compound & system & theory & remark & result \\
\hline
O_i point defect near the interface of a-Al2O3 on a-In3GaZn2O8 & 2.4 Å into the amorphous In3GaZn2O8 from interface 1, bonded to 2 Ga + 1 O at charge +2, bonded to 2 Ga + 1 Zn at charge -2 & HSE06 & one site in one model; a metastable level; the glass itself may hold the carrier; the defect moves or rebonds away from this site; its depth differs with its charge; this method missed its lab check & ε(0/-1) − E_VBM, a-In3GaZn2O8 2.25 eV; E_CBM(a-In3GaZn2O8) − ε(0/-1) 0.02 eV; ε(0/-1) − E_VBM, a-Al2O3 2.09 eV; E_CBM(a-Al2O3) − ε(0/-1) 3.35 eV \\
Ga_i point defect near the interface of a-HfO2 on a-In3GaZn2O8 & 3.5 Å into the amorphous HfO2 from interface 1, bonded to 5 O at charge +3, bonded to 1 Hf + 3 O at charge +1 & TASK & one site in one model; a metastable level in HSE06; not converged with the cell's size; the same calculation in HSE06 missed its lab check & ε(+2/+1) − E_VBM, a-In3GaZn2O8 1.71 eV \\